Computed values

DFT-r2SCAN run on PbSnSSe (R3m), +0.8% biaxial strain in the (0001) plane finished: volume = 27.2 Å³/atom